Calculated properties

amorphous SiO2 with 4.1 OH/nm², reaction O-H* + Ru(dmpd)2 → O-Ru(dmpd)* + Hdmpd (Ru(dmpd)2 = bis(2,4-dimethylpentadienyl)ruthenium) at a full inhibitor layer of bis(dimethylamino)dimethylsilane (bound by SiMe2(NMe2)2 + H* → SiC4H12N* + C2H7N; 2.1 per nm²), 1.45 nm² cell / HSE06-D3(BJ)//r²SCAN+rVV10 (remark: not checked against measurements; from a constrained structure, not a true saddle; one patch of a glass that a learned potential made; the slab has a lower form) / apparent activation energy relative to the separated reactants 1.11 eV / activation energy from the adsorbed state 2.03 eV / ΔE_TS, inhibited minus uninhibited surface, each at its best site 0.93 eV
Ni2Si [Pnma], (110) surface, outer planes as cut: Si/Si/Ni/Ni at depths of 0.0/0.2/0.4/0.7 Å, axes: 5.0 × 3.7 × 7.0 Å / rev-vdW-DF2 (remark: not checked against measurements) / work function Φ 5.03 eV [lab value: Ni2Si (Pnma): work function 4.94 eV]
the third intermediate in the aqueous cleavage of the Si-N bond of SiF3-N(SiH3)2 (a cluster model of silicon nitride) by water (helped by NH3), 3 further explicit waters, etchant at 1 mol/L, associative path; at this point: adduct / B3LYP-D4/C-PCM / length of the Si–N bond to the leaving group 2.008 Å / length of the new Si-O bond 1.628 Å / ∠(new ligand–central atom–leaving group) 88 degrees
vacant O site in low-density amorphous InGaZnO4 (mass density 4.75 g/cm³), 168-atom sample no. 6 / DD-PBE0 + transition-state theory with r²SCAN prefactors (remark: a learned potential made the glass; not checked against measurements) / log D (base 10, D in cm²/s) for the +2 charge state at 100 °C -27.0 / log D (base 10, D in cm²/s) for the +2 charge state at 200 °C -21.4 / log D (base 10, D in cm²/s) for the +2 charge state at 300 °C -17.7 / log D (base 10, D in cm²/s) for the +2 charge state at 400 °C -15.2
reaction step from IrCl3* and AlH2* to AlH2Cl* and IrCl2* on the Ir(111) facet / harmonic transition-state theory on r²SCAN+rVV10//rev-vdW-DF2 (remark: the same calculation in rev-vdW-DF2 missed its lab check on barriers; a bond is so stretched that an adsorbate may be little more than its pieces; no saddle, as the path falls straight to the products) / log10 of the forward rate constant in s⁻¹ at 200 °C, per site at unit coverages 9.6 / log10 of the forward rate constant in s⁻¹ at 300 °C, per site at unit coverages 10.2 / log10 of the forward rate constant in s⁻¹ at 400 °C, per site at unit coverages 10.6 / log10 of the reverse rate coefficient in s⁻¹ per surface site at 300 °C, for unit coverages of the reacting species -3.8
SiCl4 adsorbed on GaN(10-10), with one OH on each top Ga and one H on each top N, coverage 1.01 per nm², reacted: split into SiOHCl3 (with OH from the surface, unbound) and Cl (on Ga), 1 Si-Cl bond opened / rev-vdW-DF2//r²SCAN+rVV10 (remark: not checked against measurements; other products may be lower) / adsorption energy with surface reaction, referenced to the gas-phase molecule (exothermic negative) -1.53 eV
gaseous GeH3(OSiMe3), name: (trimethylsiloxy)germane / ωB97M-V//ωB97X-D3(BJ) / change in cation energy upon geometry optimization from the neutral structure -0.79 eV
a-InZnO (In:Zn = 1:5), In atom (bonded to 5 O; 3.57 Å from the defect) at an O vacancy holding one H (charge -1; as H on metal; the missing O was bonded to 3 In; nearest metals In at 2.1 Å, In at 2.1 Å, In at 2.3 Å, In at 3.5 Å and Zn at 3.5 Å) / HSE06 on r²SCAN geometries (remark: such values missed their lab check, which had only other elements; a learned potential made the glass; it may ionize in a larger cell; metals trap two of the electrons, and in HSE06 such forms are almost never as stable as charge +1) / indium-115 quadrupolar coupling C_Q -179 MHz
amorphous HfO2 with 6.7 OH/nm², tetrakis(dimethylamido)hafnium adsorbed on a full inhibitor layer of trichloro(propyl)silane (bound by Si(nPr)Cl3 + H* → SiC3H7Cl2* + HCl; 2.5 per nm²), less one molecule per cell,, 1.19 nm² cell / rev-vdW-DF2//r²SCAN+rVV10 (remark: not checked against measurements; one patch of a glass that a learned potential made) / E_ads of the molecule (negative = bound) -0.82 eV
solid GeF4, molecular crystal, space group I-43m, 1 formula unit per primitive cell / r²SCAN-D4//rev-vdW-DF2 (remark: the same calculation in rev-vdW-DF2 missed its lab check on differences between like compounds; melting and decomposition are ignored) / log₁₀(P_sat/Pa) at -175 °C -11.8 / log₁₀(P_sat/Pa) at -125 °C -3.3 / log₁₀(P_sat/Pa) at -75 °C 0.9 / log₁₀(P_sat/Pa) at 25 °C 4.9 / equilibrium sublimation temperature at p = 1 Torr 221 K
amorphous mixed oxide of indium, gallium and zinc in the atomic proportions 1:3:2, Ga atom (bonded to 4 O at 1.87 Å), defect-free, quenched sample 7 / HSE06 on r²SCAN geometries (remark: such values missed their lab check; a learned potential made the glass) / ⁷¹Ga QCC (C_Q) 35.6 MHz
Si(100)-2×1 saturated with coadsorbed NH2 and H (one pair per dimer, all NH2 on one side of the row), reaction N-H* + MgCp2 → N-Mg(C5H5)* + CpH (first ligand exchange), 1.18 nm² cell / HSE06-D3(BJ)//r²SCAN+rVV10 (remark: r2SCAN+rVV10 missed its lab check on barriers) / energy barrier relative to the adsorbed reactants 0.91 eV / energy of the transition state with respect to the infinitely separated reactants -0.16 eV / reverse barrier height measured from the adsorbed product state 0.40 eV / effective activation barrier E_eff (maximum height of any state above any preceding state, desorption included) 0.93 eV
a-InGaO (In:Ga = 3:1), In atom (bonded to 4 O and 1 H; to 4 O without the defect; 1.96 Å from the defect) at interstitial H (charge -1; as H on metal; nearest metals In at 1.9 Å, In at 2.0 Å, In at 3.2 Å, In at 3.4 Å and In at 3.5 Å) / LAK on r²SCAN geometries (remark: such values missed their lab check, which had only other elements; a learned potential made the glass; usually not the lowest form at this charge; the sign means little, as η is near 1) / indium-115 quadrupolar coupling C_Q -235 MHz
CH3N(CH3)CH2CHN(CH)CH3/CoAl(110) with mixed Al/Co termination / optB88-vdW//rev-vdW-DF2 (remark: the same calculation in rev-vdW-DF2 missed its lab check) / formation energy (gas-phase references: CH4, NH3, H2) 5.03 eV
the gas-phase dissociation InMe2(PH3) → InMe2 + PH3 / ωB97M-V//ωB97X-D3(BJ) (remark: not checked against measurements) / dissociation energy at 0 K 0.20 eV
Hf(NMe2)4 adsorbed on β-Si3N4(0001) with 6.0 F and 6.0 NH per nm², coverage 0.67 per nm², intact / RPA+rSE@PBEsol//r²SCAN+rVV10 (remark: not checked against measurements) / electronic adsorption energy ΔE_ads, exothermic negative -0.61 eV
amorphous TiO2 with 4.1 OH/nm², reaction OH* + Hacac → acac* + H2O (Hacac = acetylacetone (enol)), 1.46 nm² cell / optB88-vdW//r²SCAN+rVV10 (remark: r2SCAN+rVV10 missed its lab check on barriers; one patch of a glass that a learned potential made) / activation energy from the adsorbed state 0.01 eV / apparent activation energy relative to the separated reactants -1.18 eV
CoSi2(111) (bare, Si-Co-Si termination), C atom (in C8H21N2Si; bonded to 3 C and N; C-C 1.52 to 1.53 Å, C-N 1.52 Å) of reacted SiH2(NHtBu)2 (split into C8H21N2Si (on Co and Si) and H (on Co and Si)), coverage 0.91 per nm² / RPBE ΔSCF on r²SCAN+rVV10 geometries (remark: not checked against measurements; other products may be lower) / core-level C 1s binding-energy shift (relative to C bonded to N and 3 C in gaseous SiH2(NHtBu)2, after adding the adsorbate-free surface's work function) -0.16 eV
the asymmetric 26.5° grain boundary (7 -12 4)/(-13 -6 2) (Σ19) in CsCl-type RuAl / RPBE (remark: not checked against measurements) / grain boundary energy (γ_gb) 1.16 J/m^2
bare Mo(110), dicarbonyl(methylcyclopentadienyl)(nitrosyl)molybdenum adsorbed on a full inhibitor layer of acetic acid (bound by AcOH → C2H3O* + O* + ½ H2; 3.9 per nm²), less one molecule per cell,, 1.54 nm² cell / transition-state theory on rev-vdW-DF2//r²SCAN+rVV10 (remark: not checked against measurements; with estimated vibrations) / Arrhenius activation energy of molecular desorption at 250 °C 2.27 eV / log10 of the rate constant for non-dissociative desorption in s⁻¹ at 150 °C -5.7 / log10 of the rate constant for non-dissociative desorption in s⁻¹ at 250 °C -0.5 / log10 of the rate constant for non-dissociative desorption in s⁻¹ at 350 °C 3.0
amorphous mixed oxide of indium, gallium and zinc in the atomic proportions 3:1:1, O atom (bonded to 2 In and 1 Zn; 3.66 Å from the defect) at an O vacancy holding one H (charge +1; as H on metal; the missing O was bonded to 1 In and 3 Zn; nearest metals Zn at 2.0 Å, Zn at 2.1 Å, Zn at 2.4 Å, In at 2.5 Å and In at 3.0 Å) / LAK on r²SCAN geometries (remark: such values missed their lab check; a learned potential made the glass) / ¹⁷O quadrupole coupling constant (C_Q) 4.36 MHz
single Al vacancy on Al3Hf(112) (D0_22 phase, Al termination), top atoms shifted to the lowest form found in the cut's own cell / DFT (r2SCAN) (remark: not checked against measurements; its lowest form is Hf vacancy plus Hf on Al's site) / ν_0 along [11-1] from the Vineyard formula 85 THz / magnitude of the imaginary frequency at the saddle point, along [11-1] 3.8 THz
CH2CH2OH adsorbed on Pt(111) / rev-vdW-DF2 (remark: this method missed its lab check) / formation energy (gas-phase references: CH4, H2O, H2) 1.33 eV
chromium at the Σ7 (21-30)[0001] symmetric tilt grain boundary in hcp ruthenium, one solute atom per 0.61 nm² / DFT (r2SCAN) (remark: not checked against measurements; the host has moments that may be an artifact) / FS segregation energy with the solute staying at the site exposed by cleavage, substitutional site in bulk Ru as zero (negative = bound) -0.58 eV
the aqueous conversion of [MoO2(OH)2(H2O)] (distorted trigonal bipyramidal, singlet) to [MoO2(OH)2] (tetrahedral, singlet), balanced by liquid water / r²SCAN-D4/SMD//B3LYP-D4 with no outer waters (remark: not checked against measurements) / standard-state Gibbs free energy change (25 °C) -2.3 kJ/mol
amorphous Al2O3 with 7.2 OH/nm², reaction O-H* + MoF6 → O-MoF5* + HF at a full inhibitor layer of ethanol (bound by EtOH + OH* → C2H5O* + H2O; 5.4 per nm²), 1.11 nm² cell / r²SCAN+rVV10 (remark: not checked against measurements; from a constrained structure, not a true saddle; one patch of a glass that a learned potential made; the slab has a lower form) / apparent activation energy relative to the separated reactants -0.23 eV / activation energy from the adsorbed state 0.52 eV / ΔE_TS, inhibited minus uninhibited surface, each at its best site 1.02 eV
Langmuir–Hinshelwood step cyclo[C(CHCH3)CHCHCHCH](a) + O(a) → cyclo[C(CHCH2)CHCHCHCH](a) + OH(a) over Rh(111) / optB88-vdW//rev-vdW-DF2 (remark: the same calculation in rev-vdW-DF2 missed its lab check) / E_a relative to separately adsorbed reactants 1.44 eV
single gas-phase pair of neutral V and Br atoms, lowest electronic state found, spin-unrestricted / scalar-relativistic MP2 (remark: unlike r2SCAN's) / net unpaired electron count at an internuclear distance of 1 Å 0.00 / net unpaired electron count at an internuclear distance of 1.2 Å 2 / net unpaired electron count at an internuclear distance of 1.3 Å 2 / net unpaired electron count at an internuclear distance of 1.4 Å 2 / net unpaired electron count at an internuclear distance of 1.5 Å 2
O vacancy in the vicinity of the a-InGaZnO4/a-HfO2 interface, 5.7 Å into the amorphous HfO2 from interface 1, total charge +2, reaction: H in the O vacancy + H on a nearby anion → the vacancy + H2 / HISS (remark: one path at one site in one model; the reactants have a lower arrangement; not checked against measurements) / forward energy barrier 0.61 eV
intermediate in the aqueous oxidation of the Si-Si bond of SiF-Si under the dimer of a nine-atom cage cut from Si(100) and capped with H (a cluster model of silicon) by peracetic acid, 3 further explicit waters, etchant at 1 mol/L, multistep oxidation; at this point: adduct / B3LYP-D4/C-PCM / r(Si–Si_leaving) 2.368 Å / length of the new Si-O bond 1.998 Å / ∠(new ligand–central atom–leaving group) 91 degrees
the asymmetric 81° grain boundary (4 -1 -3)/(2 -1 -15) in D023 Al3Zr / PBEsol + Landauer transport (remark: the same calculation in r2SCAN missed its lab check on pure metals' clean boundaries; a form of nearly equal energy has another resistance) / resistance-area product 3.20 fΩ m² / mean electron reflection probability for incidence from the (4 -1 -3) grain 60.6 % / mean electron reflection probability for incidence from the (2 -1 -15) grain 49.6 % / Landauer conductance per unit area 0.1720 ×10¹⁵ S/m²
vacancy-compensated Al-doped Pca2₁ ZrO2, Al on 6.25% of cation sites and vacancies on 1.56% of O sites, stress-free, one quasi-random Zr30Al2O63 cell / DFT (LDA) (remark: not checked against measurements) / Hill average of the bulk modulus, K_H 203 GPa / modulus of rigidity (Hill average) 81 GPa